- amorphous phase of In-Ga-Zn-O with 2:1:2 cation stoichiometry, Zn atom (bonded to 5 O; 2.84 Å from the defect) at an O vacancy (charge 0; the missing O was bonded to 2 Ga and 1 Zn; nearest metals Ga at 1.3 Å, Zn at 1.9 Å, Ga at 2.7 Å, Zn at 2.8 Å and In at 3.4 Å): DFT-r2SCAN (remark: such values missed their lab check; a learned potential made the glass; includes a lasting rearrangement of the glass) ⁶⁷Zn NMR quadrupolar coupling parameter C_Q 23.3 MHz, electric field gradient asymmetry parameter 0.67
- (CH₃)₂NNH₂(a) → CH₃N(CH₂)NH₂(a) + H(a) on the Mo(110) surface with a preadsorbed iodine density of 5.3 atoms/nm², cell cross-section 1.12 nm^2: rev-vdW-DF2 (remark: this method missed its lab check on clean surfaces' barriers; the barrier may be too high, as the path starts above the reactants' lowest state; any barrier to entering the layer is left out) transition-state energy referenced to the vapor-phase reactant -0.10 eV
- non-crystalline In-Ga oxide of metal composition In:Ga = 1:2, In atom (bonded to 5 O; 3.58 Å from the defect) at an O vacancy (charge 0; the missing O was bonded to 2 Ga; nearest metals Ga at 1.6 Å, Ga at 1.7 Å, Ga at 2.6 Å, In at 3.3 Å and In at 3.5 Å): DFT-r2SCAN (remark: not checked against measurements; a learned potential made the glass; with the core hole its sign may differ) ΔE_B(In 1s, initial state) with respect to the pristine-film In average 0.61 eV, In 1s binding energy shift in the initial-state approximation, relative to the same atom without the defect -0.03 eV
- a P vacancy with added F near the interface of pseudomorphic In0.5Ga0.5As on InP(001), 2.3 Å into the InP from interface 1: HISS (remark: one site in one model; not checked against measurements) energy gain on capture of a free F atom (positive if bound) without change of the charge state +2 5.52 eV, energy gain on capture of a free F atom (positive if bound) without change of the charge state +1 4.54 eV, binding energy of F in the p-type limit (E_F at the In₀.₅Ga₀.₅As VBM, free-atom reference, positive if bound) 5.27 eV, binding energy with respect to free atomic fluorine for a mid-gap Fermi level in In₀.₅Ga₀.₅As (positive means favourable) 4.86 eV
- Ga–As bond cleavage in Ga(OH)₂(H₂O)-AsH₂ (a cluster model of GaAs) by HF in aqueous solution, 1 explicit waters added, 1 mol/L etchant, incoming group attaches to the metal first: LC-ωPBE-D3(BJ)/SMD//B3LYP-D4 (remark: this method missed its lab check; includes the metal's uptake of water; the metal may hold too few waters) Gibbs free energy of the reactant complex relative to the separated reactants at 25 °C -3.8 kJ mol⁻¹, free energy of activation from the separated reactants to the first transition state at 25 °C (Ga–F bond formation with 2 hydrogen transfers) 31.5 kJ mol⁻¹, ΔG of the first intermediate (bond unbroken, new non-aqua ligand on the metal) vs. separated reactants at 25 °C -21.4 kJ mol⁻¹, G_rel of the 2nd TS (3 H transfers, T = 25 °C, zero at isolated reactants) 38.5 kJ mol⁻¹, free energy of intermediate 2, with the bond unbroken and a new non-aqua ligand on the metal centre, relative to the isolated reactants at 25 °C -5.1 kJ mol⁻¹, Gibbs energy ΔG of the post-reactive complex relative to the reactants at infinite separation (25 °C) -7.6 kJ mol⁻¹
- bixbyite In₂O₃, pair made of In-site Si and In-site Zn, charge +1, spin 1/2, on the In site with 6 O at a mean 2.19 Å and the In site with 6 O at a mean 2.19 Å, about C1 symmetry, nucleus: In with 6 O at 2.14 to 2.41 Å, 2.19 Å from the atom with the most spin: r²SCAN on HSE06 geometries (remark: a lower, rearranged state exists; the isotropic part lacks core polarization) isotropic part of the ¹¹⁵In hyperfine interaction -93.2 MHz, b(¹¹⁵In) (A∥ = a + 2b) 0.94 MHz
- Ru (Fm-3m), fully relaxed (111)[11-2] shear deformation: DFT-r2SCAN (remark: past the first instability in r2SCAN) frequency of the softest non-translational phonon mode in a small supercell under 10.5% shear strain (negative values denote imaginary modes) -1.32 THz, frequency of the softest non-translational phonon mode in a small supercell under 14% shear strain (negative values denote imaginary modes) -3.12 THz, frequency of the softest non-translational phonon mode in a small supercell under 21% shear strain (negative values denote imaginary modes) -5.24 THz
- rhombohedral LaAlO3 (R-3c), interstitial As, in the lowest form on its migration path: DFT-PBEsol (remark: rough, as the host's stress is far from linear; depends on the cell's size; a rival form or path lies close; not checked against measurements) lowest eigenvalue of the elastic dipole tensor in charge state -1, with the Fermi level at the VBM (positive for lattice expansion) 33.4 eV, middle eigenvalue of the elastic dipole tensor, charge state -1, E_F at the valence band maximum (positive for lattice expansion) 36.9 eV, largest eigenvalue of the defect force-dipole tensor at charge -1, with the Fermi level at the valence band edge (positive when the defect expands the lattice) 50.3 eV
- α-cristobalite SiO₂(101) with a single-silanol density of 4.9 nm⁻², reaction Mg-O-H* + SiH3(NiPr2) → Mg-O-SiH3* + HNiPr2 (next cycle's ligand exchange; following O-H* + MgCp2 → O-Mg(C5H5)* + CpH and then O-Mg(C5H5)* + H2O → O-Mg(OH)* + CpH; the grafted Mg is bonded to two O and one OH of the surface), slab area 1.63 nm² per cell: r²SCAN+rVV10 (remark: not checked against measurements; the by-product is still bonded; the reference surface relaxed to a lower form; the starting fragment isn't quite the equation's; the surface rearranged as it relaxed) E(adsorbed products before desorption) − E(separated reactants) -0.72 eV, desorption energy E_des of the gaseous product 0.11 eV
- diffusion of the O interstitial or interstitialcy along the (11-22) twin boundary in WC-type TaN: RPBE (remark: not checked against measurements) defect segregation energy, E_seg, from the TaN bulk to the boundary (negative for attraction) -3.63 eV
- CF₂ adsorbed on GaN(10-10) with one OH on each top Ga and one H on each top N, coverage 1.01 per nm², reacted: CHOF2 (with OH from the surface, on Ga): rev-vdW-DF2//r²SCAN+rVV10 (remark: not checked against measurements; other products may be lower) reactive adsorption energy from the gas (negative if exothermic) -2.15 eV
- h-BN, pair made of N-site C and B-site Si, at the measured lattice, charge +1, spin 1/2, about Cs symmetry, nucleus: Si with 3 N at 1.67 to 1.94 Å and 1 C at 1.74 Å, part of the defect, 1.74 Å from the atom with the most spin: DFT-HSE06 (remark: the isotropic part lacks core polarization) A_iso(²⁹Si) 38.0 MHz, ²⁹Si anisotropic HFCC A_aniso (A∥ = A_iso + 2A_aniso) -4.28 MHz
- gaseous PdCp2, name: bis(cyclopentadienyl)palladium: B2GP-PLYP-D3(BJ)//ωB97X-D3(BJ) (remark: not checked against measurements; a ground state's spin is unsure) ionisation energy (vertical) 5.84 eV, vertical electron affinity EA_v 0.59 eV, EA_ad (rearranged anion structure) 1.37 eV
- beta-Si₃N₄ (0001) (clean surface), O atom (bonded to C, and to Si of the surface; one of 2 alike) of intact adsorbed CoCp(CO)2, coverage 0.67 × 10¹⁴ cm⁻²: r²SCAN+rVV10 (remark: the surface is metastable, as it has a lower form) length of the O–C bond 1.37 Å, distance from adsorbate O to the bonded surface Si atom 1.69 Å, vertical offset Δz from the highest non-H atom of the pre-adsorption surface 1.1 Å
- non-crystalline Ga-Zn oxide of metal composition Ga:Zn = 1:2, O atom (bonded to 2 Ga and 1 Zn at 1.84 to 1.91 Å), undefected host, quenched structure no. 5: LAK on r²SCAN geometries (remark: such values missed their lab check; a learned potential made the glass) ¹⁷O quadrupolar coupling constant C_Q 4.30 MHz
- perovskite-phase BaZrO₃ with Hf occupying 2 of the Zr sites in 8 formula units, one quasi-random cell, stress-free, space group Cmcm, pseudocubic axes a ≤ b ≤ c: DFT-PBEsol (remark: not checked against measurements; its symmetry isn't settled) a-axis length 4.168 Å, b lattice parameter 4.176 Å, unit-cell dimension c 4.176 Å, V/f.u. 72.67 Å³, mean interoctahedral B–X–B bond angle 172.4 deg, maximum lattice angle deviation from 90° 0.1 deg
- amorphous GeSe2, one triplet O2 molecule: r²SCAN on r²SCAN+rVV10 geometries (remark: not checked against measurements; a learned potential made the glass; the search can miss sites where the gas takes an electron or reacts; in some cells the top is approximate, as no saddle converged) 5-cell median of the bottleneck energy on the easiest permeation path through the glass, relative to the permeant in vacuum 0.60 eV, median percolation barrier for diffusion through 5 glass cells, each measured from its deepest site 0.68 eV
- step RuCl₄* → RuCl₃* + Cl* on H-precovered CsCl-type RuSi(110) (Ru/Si termination, 12.3 H nm⁻²), cell cross-section 0.97 nm^2: harmonic transition-state theory on rev-vdW-DF2 (remark: this method missed its lab check on clean surfaces' barriers; the saddle has no imaginary mode on a rigid slab; the layer rearranges into a higher form than its reference, and a lower one may exist; may be too fast, as any rise to the separated fragments isn't counted) log10 of the probability of reaction per impinging gas molecule at 300 °C, provided the layer does not block it 0.0
- shorted FeCAP made of (001)-oriented Pca21 Hf₀.₅Zr₀.₅O₂ and (0001)-oriented, zirconium-terminated ZrB₂ electrodes, 8-cation-plane slab with ordered cations, ZrB₂ in the AlB₂ structure epitaxially strained to the slab, atomically abrupt contacts, no domain walls, zero of polarization at cubic fluorite: LDA on r²SCAN+rVV10 geometries (remark: the same calculation in HSE06 missed its lab check; the film became distorted at an interface) n-type Schottky barrier with polarisation pointing away from the interface 0.84 eV, electron SBH at the interface on the head side of the polarization vector 0.24 eV
- S-covered Cu(100) at a coverage of 15.8 S atoms/nm², starting from the clean surface, reaction S(g) → S(surface), 1.01 nm^2 surface supercell: RPBE//r²SCAN+rVV10 (remark: r2SCAN+rVV10 missed its lab check; a rebuilt layer, which a real surface needn't reach) avg. reaction energy, zero to current coverage -3.41 eV
- beta-Ga₂O₃ (C2/m), pair made of Ga-site Mg and O-site N, charge +3, spin 1/2, on the O site with 3 Ga at a mean 1.91 Å and the Ga site with 6 O at a mean 2.00 Å, about C1 symmetry, nucleus: Ga with 3 O at 1.78 to 1.81 Å and 1 N at 2.17 Å, 2.17 Å from the atom with the most spin: DFT-HSE06 (remark: the isotropic part lacks core polarization) gallium-69 contact hyperfine constant -29.3 MHz, ⁶⁹Ga anisotropic hyperfine parameter b (A∥ = a + 2b) 3.50 MHz
- clean (110) surface of InAs, reaction PH3(g) → PH2* + H* (dissociative adsorption; PH2 goes to the In atom and H to the As atom) at two bonded surface atoms (bare In and bare As), periodic surface cell, 1.57 nm²: transition-state theory on ωB97M-V//r²SCAN+rVV10 (remark: r2SCAN+rVV10 missed its lab check on barriers) log10 r (r in s⁻¹ per free site), from the gas phase at 1 Torr and 400 °C -4.7, log10 r (r in s⁻¹ per free site), from the gas phase at 1 Torr and 550 °C -3.3, log10 r (r in s⁻¹ per free site), from the gas phase at 1 Torr and 700 °C -2.3, log10 of the rate constant in s⁻¹ from the adsorbed state at 400 °C 0.3, log10 of the rate constant in s⁻¹ from the adsorbed state at 550 °C 2.5, log10 of the rate constant in s⁻¹ from the adsorbed state at 700 °C 4.0
- bare TiSi₂ (001) substrate (C54 phase), O atom (in C6O5W; bonded to C; O-C 1.15 Å; one of 2 alike) of reacted W(CO)6 (split into C6O5W (on Si and Ti) and O (on Si and Ti)), coverage 0.64 × 10¹⁴ cm⁻²: RPBE ΔSCF on r²SCAN+rVV10 geometries (remark: its lab check passed, but had no case like this; the thin slab distorts; the surface is metastable, as it has a lower form; other products may be lower; a charge-transfer final state, so the main line may lie higher) BE(O 1s) relative to the Fermi edge with single-line experimental calibration 532.68 eV
- CdTe (F-43m), Cd-site In at the 30° Te-core Shockley partial, dislocation with b = 1/6⟨112⟩ and u = ⟨110⟩ on the (111) slip plane, lowest-energy core found, one defect per 18.5 Å of dislocation: HSE06 on r²SCAN geometries (remark: not checked against measurements) ground-state charge of the core-segregated defect, Fermi level 57% of the gap above the valence band edge 1 e, ground-state charge of the defect in bulk material away from the dislocation, Fermi level 57% of the gap above the valence band edge 1 e
- Si(111), with one OH on each top Si atom, ordered monolayer of the silanetriol C8H20O3Si (O-H* + R-Si(OH)3 → O-Si(OH)2R* + H2O, R = octyl), packing density 3.91 molecules/nm², 2 per supercell: rev-vdW-DF2 (remark: this kind of calculation missed its lab check; such tilts were far too large; the silanes aren't cross-linked) mean polar angle of the tail axes w.r.t. the surface normal 43 deg
- solid Cu3(C5BrF6N2)3 (C5BrF6N2 has SMILES FC(F)(F)c1n[n-]c(C(F)(F)F)c1Br), molecular crystal, space group P21/c, 8 formula units per primitive cell, an ordered model of a disordered crystal: rev-vdW-DF2 crystal density 2.707 g/cm³, lattice repeat distance along the unique axis 23.612 Å
- ordered AlSb₀.₇₅As₀.₂₅ (P-43m), Sb-site O, alloy with an ordered atomic arrangement: DFT-HSE06 (remark: spin-orbit coupling matters here, and is left out; this method missed its lab check) transition level (-/+) above E_v 0.60 eV, transition level (-/+) below E_c 0.83 eV
- Si-Ge bond breaking by OH⁻(aq) in SiGe modeled as a Si(OH)₃-Ge(GeH₃)₃ cluster, microsolvated by 3 extra waters, 1 mol/L etchant, associative route: r²SCAN-D4/SMD//B3LYP-D4 (remark: this method missed its lab check; ωB97M-V's barriers for Ge and SiGe are far above those from measured etch rates) maximum Gibbs energy rise from the reactants or any minimum to a later transition state at 25 °C 55.9 kJ mol⁻¹, log10 of the per-bond transition state theory rate in s⁻¹ at 25 °C in 1 M etchant 3.0
- gas-phase reaction RuH2(PF3)4 → RuH2(PF3)3 + PF3: a collision-limit estimate on ωB97M-V//PBE0-D3(BJ) with Lindemann falloff (remark: not checked against measurements) log10 of the upper-bound rate coefficient in s⁻¹ (300 °C, 100 Pa N₂ buffer gas) 2.8
- the gas-phase abstraction V(N(CH3)2)4 + CH3 → V(CH3NCH2)(N(CH3)2)3 + CH4: transition-state theory with Eckart tunneling on PW6B95-D3(BJ)//ωB97X-D3(BJ) (remark: not checked against measurements) log10 of the bimolecular rate constant in cm³/(molecule·s) at 100 °C (high-pressure limit) -15.0, log10 of the bimolecular rate constant in cm³/(molecule·s) at 200 °C (high-pressure limit) -14.5, log10 of the bimolecular rate constant in cm³/(molecule·s) at 300 °C (high-pressure limit) -14.2, log10 of the bimolecular rate constant in cm³/(molecule·s) at 400 °C (high-pressure limit) -13.9
- single Co adatom on a coherently strained Cu bilayer on a substrate of Ir(111): r²SCAN+rVV10 (remark: the added element's arrangement is assumed) closest Cu separation at the energetically most favourable adsorption site 2.30 Å, z_ad − z_top(clean) at the lowest-energy site 1.12 Å, Bader charge at the lowest-energy site 0.16 e, adatom spin moment magnitude (Hirshfeld) at the preferred adsorption site 2.12 Bohr magnetons, energy of the hcp hollow relative to the fcc hollow -0.042 eV
- amorphous Hf2Si2O5N2, reaction Si-O + HCl → Si-Cl + H-O of one molecule with one Si-O bond, at one 1.67 Å bond picked as typical, with the attacked Si bonded to 2 O and 2 N, and the leaving O to 2 Si at an angle of 129° to the bond: PBE0-D3(BJ) on r²SCAN+rVV10 geometries (remark: a learned potential made the glass) computed zone-centre energy gap of the cell prior to the molecule's arrival 4.85 eV, computed E_g(Γ) of the cell in the reactant complex 4.82 eV, computed Γ-point band gap of the product supercell 4.77 eV